| crystal | symmetry | theory | result |
|---|---|---|---|
| rhombohedral ordered Ge0.5Si0.5 | R-3m | r2SCAN | atomic volume 21.4 Å3/atom |
| hexagonal Ga12O17 | P63/mmc | HSE06 | computed min. direct gap 4.29 eV; computed band gap including spin-orbit coupling 3.92 eV |
| monoclinic BiSn16Al31Te16 | P2 | HSEsol | computed band gap including spin-orbit coupling 1.09 eV; ρ_calc 4.34 g/cm^3; energy above the convex hull of competing phases 88 meV/atom |
| V3F14 | I4/m | r2SCAN+rVV10 | magnetic moment per atom 0.00 μB per atom |
| low-temperature 4H-strontium manganite | - | HSE06 (on a learned potential's structures, which DFT didn't relax again where its forces were small, with any size correction from that potential's own relaxations, and in HSE06's lattice) | 3D migration barrier of interstitial H (HSE06) 0.90 eV |
| triclinic MoSn4Ti15O40 | P1 | r2SCANh | heat of formation -2.96 eV/atom |
| trigonal Pt3Ni2Mn (20-21) | P-3m1 | r2SCAN | surface energy γ 1.71 J/m² |
| trigonal Sn13Au4Pd11IrSb3 (01-11) | P3m1 | LDA | surface energy γ 1.06 J/m² |
| trigonal Zr10Sc7Li4N19 | P-3m1 | r2SCAN | heat of formation -1.86 eV/atom |
| tetragonal Nb2Na2As2O | I4/mmm | PBEsol | heat of formation -0.94 eV/atom |
| gamma-triphosphorus pentanitride | - | r2SCAN | computed min. direct gap 3.92 eV |
| orthorhombic aluminum titanate (Al2TiO5) | Pnma | r2SCAN | magnetic moment per atom 0.00 μB per atom |